First-principles data

Q: What does HISS give for a regular O atom near the interface of amorphous Al2O3 on amorphous InGaZnO4 (2.5 Å into the amorphous InGaZnO4 from interface 2, total charge +1, reaction: O-H → H on another O, sought towards the channel's middle) (remark: one path at one site in one model; not checked against measurements)?
A: The forward barrier is 0.21 eV, the reverse barrier is 0.70 eV and the reaction energy (final less initial state) is -0.49 eV.

Q: What does LC-ωPBE-D3(BJ)/SMD//B3LYP-D4 with no outer waters give for the aqueous conversion of [Ta(C4H5NO4)(OH)3] (distorted octahedral, singlet, ligand bound by 1 amine N and 2 carboxyl O) to [Ta(C4H6NO4)(OH)4] (octahedral, singlet, ligand bound by 2 carboxyl O, protonated at amine N) (balanced by liquid water; ligand, in any protonation state: L-aspartate) (remark: not checked against measurements)?
A: The standard Gibbs energy change at 25 °C is 22.7 kJ/mol.

Task: estimate the scalar-relativistic CCSD(T) result for an isolated neutral Ti–Te atom pair (lowest-lying state found, measured from the free-atom dissociation limit) (remark: not checked against measurements).
Answer: interaction energy (1.2 Å apart) 78.21 eV, interaction energy (1.5 Å apart) 22.85 eV, interaction energy (1.6 Å apart) 14.43 eV, interaction energy (1.8 Å apart) 4.230 eV, interaction energy (2 Å apart) -0.494 eV and interaction energy (2.2 Å apart) -2.478 eV

Q: What does r²SCAN on r²SCAN+rVV10 geometries give for a substrate-free HfO2 film with a thickness of 8 cation layers, cut parallel to the (110) plane of the polar Pca21 crystal (top and bottom surfaces each with 3 NH replacing oxygen per 36 Å² cell, polar direction c) (remark: not checked against measurements)?
A: The surface energy (mean of both faces, relative to the crystal and free NH3 and H2O at 0 K) is 3.3 J/m², the energy relative to the bulk monoclinic (P21/c) phase and free NH3 and H2O at 0 K is 989.4 meV per cation, the energy of the crystal that it was cut from relative to the bulk monoclinic (P21/c) phase is 61.7 meV per cation and the energy change from the bare film (per O replaced by NH, taking up NH3 and giving off H2O, negative if favorable) is 1.090 eV.

Q: What does PBEsol on rescaled r²SCAN geometries give for a free-standing 0.43 nm thick (112) film of TaP (I41md) (4 atomic layers, unlike faces with the top one Ta-terminated) (remark: this method missed its lab check on elements' work functions)?
A: The work function (mean of the top and bottom faces) is 4.57 eV.

Task: estimate the harmonic transition-state theory on rev-vdW-DF2 result for the surface step WOF4* + SiI3* → WOF3* + SiFI3* on the silicon-terminated (112) face of tetragonal WSi2 (remark: this method missed its lab check on barriers; further bonds break past the saddle).
Answer: log10 of the forward rate constant in s⁻¹ (200 °C, per site at unit coverages) 8.2, log10 of the forward rate constant in s⁻¹ (300 °C, per site at unit coverages) 9.0, log10 of the forward rate constant in s⁻¹ (400 °C, per site at unit coverages) 9.6 and log10 of the backward rate constant in s⁻¹ (300 °C, per site at unit coverages) 1.8

Q: What does ωB97M-V//ωB97X-D3(BJ) give for the gas-phase dissociation SeH(OMe) → SeH + OCH3 (remark: not checked against measurements)?
A: The bond dissociation energy at 0 K is 2.06 eV.

Q: What does binary-encounter-Bethe (BEB) theory on Hartree-Fock orbitals with an ωB97M-V threshold give for gaseous OsCp2 (name: bis(cyclopentadienyl)osmium) (remark: not checked against measurements; Hartree-Fock's electronic state may differ from DFT's)?
A: The total electron-impact ionization cross section at 8 eV is 0.527 Å², the total electron-impact ionization cross section at 10 eV is 1.99 Å², the total electron-impact ionization cross section at 12 eV is 4.09 Å², the total electron-impact ionization cross section at 15 eV is 7.19 Å², the total electron-impact ionization cross section at 20 eV is 13.0 Å² and the total electron-impact ionization cross section at 30 eV is 21.4 Å².

Task: estimate the scalar-relativistic MP2 result for an isolated neutral Cl–La atom pair (lowest state identified, spin-unrestricted SCF) (remark: unlike r2SCAN's).
Answer: net number of unpaired spins (2.2 Å apart) 0.00

Task: estimate the ωB97M-V without VV10//ωB97X-D3(BJ) result for gaseous HfF2 (name: hafnium difluoride) (remark: the spin-orbit correction may lower a closed shell slightly too much).
Answer: dipole moment 1.17 D

Task: estimate the r²SCAN+rVV10 result for a substrate-free Hf0.5Zr0.5O2 film 8 cation layers thick, cut parallel to the (010) plane of the non-polar Pbcn crystal (4.9 x 5.7 x 5.2 Å reference cell for hkl, interleaved Hf and Zr planes, uncovered surfaces) (remark: not checked against measurements).
Answer: spacing between cation layers 1 and 2 (counted from the face with the higher vacuum level) 2.796 Å, spacing between cation layers 2 and 3 (counted from the face with the higher vacuum level) 2.836 Å, spacing between cation layers 3 and 4 (counted from the face with the higher vacuum level) 2.842 Å, spacing between cation layers 4 and 5 (counted from the face with the higher vacuum level) 2.844 Å, spacing between cation layers 5 and 6 (counted from the face with the higher vacuum level) 2.840 Å and spacing between cation layers 6 and 7 (counted from the face with the higher vacuum level) 2.830 Å

Q: What does rev-vdW-DF2 give for solid-phase Fe(CO)5 (crystal of discrete molecules packed in C2/c, 2 f.u. in the primitive cell) (remark: this method missed its lab check on differences between like compounds; probably too high, as the crystal has no thermal expansion or disorder)?
A: The sublimation entropy at 298 K and 1 bar is 178 J/(mol K).

Task: estimate the rev-vdW-DF2 result for WHCp adsorbed on W(110).
Answer: shortest bond from adsorbate W to surface W 2.58 Å, shortest bond from adsorbate H to surface W 1.91 Å, longest W-C bond length within the adsorbate 2.38 Å, longest C-C bond length within the adsorbate 1.43 Å and W-H bond length within the adsorbate 1.83 Å

Q: What does RPBE//rev-vdW-DF2 give for the reaction chd* → cyclo[CH2CHCHCHCHCH]* + H* on Si-terminated C49-TiSi2(021) (axes a < c < b) (chd: 1,3-cyclohexadiene) (remark: not checked against measurements; the surface itself rearranges)?
A: The reaction energy (each species adsorbed separately) is 0.29 eV.

Task: estimate the rev-vdW-DF2//r²SCAN+rVV10 result for the etch step F2(g) → F (on a further Si and a further Si) + F (on a further Si), with the surface's Si-Si parted (the first reaction of F2 near the C-Si back bond of (*Si)CF3; once the site has reacted with 2 F2; C in place of the reacting Si atom) on fluorine-passivated Si(100)-2×1 surface with one fluorine atom on each dimer atom (1.18 nm² surface cell) (remark: r2SCAN+rVV10 missed its lab check on barriers; another bond may react more easily; the saddle may be that of another motion).
Answer: activation barrier (from the adsorbed state) 0.08 eV, transition-state energy (relative to the separated reactants) -0.03 eV, reverse barrier 5.39 eV and overall barrier (largest rise from any state to a later one) 0.08 eV

Task: estimate the transition-state theory on r²SCAN+rVV10 result for the reaction SiH2I2 → SiH2I* + I* at a full inhibitor layer of aniline (bound by aniline → C6H6N* + ½ H2; 5.4 per nm²), less one molecule per cell, on bare Cu(111) surface (at a gas pressure of 10 Pa, in a 1.48 nm² simulation cell) (remark: not checked against measurements; from a constrained structure, not a true saddle; the top may be a constrained point on the way into the layer; with estimated vibrations).
Answer: log10 of the prefactor of the reaction from the adsorbed state in s⁻¹ (400 °C) 12.2 and log10 of the rate constant of the reaction from the adsorbed state in s⁻¹ (400 °C) 8.8

Q: What does scalar-relativistic r²SCAN give for an isolated neutral Al–Pd atom pair (most stable electronic state found)?
A: The energy of the next electron configuration found above the lowest (0.3 Å apart) is 0.83 eV, the energy of the next electron configuration found above the lowest (0.35 Å apart) is 0.30 eV, the energy of the next electron configuration found above the lowest (0.4 Å apart) is 0.95 eV, the energy of the next electron configuration found above the lowest (0.6 Å apart) is 0.72 eV, the energy of the next electron configuration found above the lowest (0.7 Å apart) is 0.08 eV and the energy of the next electron configuration found above the lowest (1 Å apart) is 0.05 eV.

Task: estimate the PBEsol result for antipolar orthorhombic (Pbca) ZrO2 with Ge on 3.12% of the cation sites and uncompensated vacancies on 1.56% of the O sites (stress-free, one quasi-random Zr31GeO63 cell) (remark: not checked against measurements).
Answer: shortest edge of the pseudocubic cell 5.018 Å, middle edge of the pseudocubic cell 5.086 Å and longest edge of the pseudocubic cell 5.255 Å

Q: What does PW6B95-D3(BJ)//ωB97X-D3(BJ) give for the reactant complex of the gas-phase protolysis IrF6 + HN(CH3)2 → Ir(N(CH3)2)F5 + HF (quartet) (remark: not checked against measurements; strong spin-orbit coupling is left out)?
A: The enthalpy at 298 K relative to the separated reactants is -148.3 kJ/mol.

Q: What does r²SCAN+rVV10 give for one NH3 molecule in a-C:H with a hydrogen content of 36 at.% (simulation cell C96H54) (one cell's permeation bottleneck, inside a ring of 27 C, center 1.45 Å from the nearest original glass atom position, tightest contact 1.68 Å from H to H) (remark: the glass is a bond-switching model; for the intact gas, which may also react with the glass)?
A: The length of the hop over the barrier is 8.4 Å, the largest net move of an atom of the glass in the hop over the barrier is 0.2 Å, the barrier of that single hop from its shallower side (at coarser settings) is 1.56 eV and the barrier of that single hop from its deeper side (at coarser settings) is 1.65 eV.

Q: What does ωB97M-V//ωB97X-D3(BJ) give for gaseous GeH2(NH2)2 (name: diaminogermane)?
A: The N 2p share of the orbital emptied by vertical ionization is 90 %, the H 1s share of the orbital emptied by vertical ionization is 7 % and the root-mean-square radius of the orbital emptied by vertical ionization is 1.8 Å.

Task: estimate the r²SCAN result for Mn substituting for Ru at the RuAl(110)/N-terminated TiN(111) coincidence interface (one solute atom per 1.64 nm², with TiN strained 1.7% and -1.2% to fit a 13:21 surface-cell match at 11.3° rotation) (remark: this method missed its lab check; an idealized interface, with no sites tried inside the TiN; the host has moments that may be an artifact).
Answer: Rice-Wang change in the work of separation per solute atom (negative if embrittling) (solute on the RuAl fracture surface) 0.23 eV and change in the work of separation per area (solute on the RuAl fracture surface) 0.02 J/m²

Task: estimate the r²SCAN+rVV10//rev-vdW-DF2 result for HI* + O* → OH* + I* on an Ni/Si-terminated NiSi(111) slab (remark: not checked against measurements).
Answer: reaction energy (each species adsorbed separately) -1.56 eV

Q: What does HSE06 on r²SCAN geometries give for an O atom (bonded to 1 In and 3 Zn; 3.91 Å from the defect) at an O vacancy (charge +2; the missing O was bonded to 1 In and 3 Zn; nearest metals Zn at 2.0 Å, Zn at 2.3 Å, In at 2.6 Å, Zn at 2.7 Å and Zn at 3.3 Å) in In-Zn-O in the amorphous phase (In:Zn at. ratio 1:3) (remark: such values missed their lab check; a learned potential made the glass)?
A: The quadrupole coupling C_Q of ¹⁷O is 0.90 MHz.

Task: estimate the ωB97M(2)//PBE0-D3(BJ) result for the gas-phase reaction Ti(nPr)4 → TiH(nPr)3 + propene (remark: not checked against measurements).
Answer: reaction enthalpy at 298 K 123.4 kJ/mol

Task: estimate the rev-vdW-DF2 result for SO2 adsorbed on TiN(111), with a full layer of NH in the places of the next N (coverage 1.08 per nm², intact) (remark: not checked against measurements; an idealized termination).
Answer: adsorption energy (negative if bound) -0.69 eV

Q: What does rev-vdW-DF2 give for the reaction CH2CHCHCCH2* → CH2CCHCCH2* + H* on Mo(111) (remark: not checked against measurements)?
A: The reaction energy (each species adsorbed separately) is -0.22 eV.

Q: What does HSE06-D3//r²SCAN+rVV10 give for NF3 on the rutile SnO2(110) facet, hydroxylated with 4.7 terminal and 4.7 bridging OH per nm² (molecular adsorption, coverage 0.78 nm⁻²) (remark: not checked against measurements; depends on the slab's thickness)?
A: The adsorption energy (negative if bound) is -0.17 eV.

Task: estimate the RPA@PBEsol//r²SCAN+rVV10 result for GaMe3 adsorbed on α-quartz SiO2(0001) with 9.7 geminal silanols per nm² (molecular adsorption, coverage 0.70 nm⁻²) (remark: not checked against measurements).
Answer: adsorption energy (negative if bound) -0.46 eV

Q: What does PBE0-D3(BJ) on r²SCAN+rVV10 geometries give for one NO molecule in Si40O40N18C10H14 model of amorphous SiOCN with 11 at.% hydrogen (most favorable site in one cell, center to nearest glass atom 3.13 Å before insertion, shortest contact after insertion 2.80 Å for N–H) (remark: not checked against measurements; the glass is a bond-switching model; the search can miss sites where the gas takes an electron or reacts)?
A: The solution energy (from the free gas, negative if bound) is -0.34 eV.

Task: estimate the HSE06 + transition-state theory with r²SCAN prefactors result for an O vacancy in amorphous InGaZnO4 (mean over samples) (remark: a learned potential made the glass; not checked against measurements).
Answer: log10 of the defect's diffusivity in cm²/s (charge +2, at 100 °C) -19.9, log10 of the defect's diffusivity in cm²/s (charge +2, at 200 °C) -16.0, log10 of the defect's diffusivity in cm²/s (charge +2, at 300 °C) -13.4 and log10 of the defect's diffusivity in cm²/s (charge +2, at 400 °C) -11.6

Q: What does HSE06 (partly with r²SCAN force constants) + T-matrix and Boltzmann transport give for Ti at an interstitial site in cubic diamond (C) (neutral point defects, number density 1·10²⁰ cm⁻³) (remark: the same calculation in r2SCAN missed its lab check; from a small supercell, whose images affect the defect strongly)?
A: The lattice thermal conductivity at 300 K (free paths limited by boundaries to 20 nm) is 54.3 W/(m K), the lattice thermal conductivity at 300 K (free paths limited by boundaries to 100 nm) is 122 W/(m K) and the lattice thermal conductivity at 300 K (free paths limited by boundaries to 1000 nm) is 224 W/(m K).